Calculated properties

Task: estimate the DFT (r2SCAN) result for Sr<sub>2</sub>Mg<sub>5</sub>Al<sub>5</sub> (Pmmm).
Answer: width of the photon-energy range with hyperbolic dispersion 0.00 eV and interband ε<sub>2</sub> averaged over 800–2500 nm 38

Task: estimate the DFT (r2SCAN) result for PrPtSi (I4<sub>1</sub>md).
Answer: width of the photon-energy range with hyperbolic dispersion 0.00 eV and interband ε<sub>2</sub> averaged over 800–2500 nm 38

Task: estimate the DFT (r2SCAN) result for niobium monosulfide (P-6m2).
Answer: width of the photon-energy range with hyperbolic dispersion 0.00 eV and interband ε<sub>2</sub> averaged over 800–2500 nm 22

Q: What does DFT (r2SCAN) give for Ca2Rh5ZnB2 (P4/mbm, tetragonal)?
A: The width of the photon-energy range with hyperbolic dispersion is 0.00 eV and the interband ε<sub>2</sub> averaged over 800–2500 nm is 30.

Task: estimate the DFT (r2SCAN) result for Sr<sub>2</sub>Pd<sub>4</sub>Zn<sub>3</sub>Ga (P-4m2).
Answer: width of the photon-energy range with hyperbolic dispersion 0.00 eV and interband ε<sub>2</sub> averaged over 800–2500 nm 43

Task: estimate the DFT (r2SCAN) result for Ca3Ga4Al7 (C2/m).
Answer: width of the photon-energy range with hyperbolic dispersion 0.00 eV and interband ε<sub>2</sub> averaged over 800–2500 nm 55

Q: What does DFT (r2SCAN) give for Ir<sub>2</sub>PtZn<sub>4</sub> (Cmmm)?
A: The width of the photon-energy range with hyperbolic dispersion is 0.00 eV and the interband ε<sub>2</sub> averaged over 800–2500 nm is 34.

Task: estimate the DFT (r2SCAN) result for IrCu<sub>4</sub>Zn<sub>4</sub> (I4/mmm).
Answer: width of the photon-energy range with hyperbolic dispersion 0.00 eV and interband ε<sub>2</sub> averaged over 800–2500 nm 34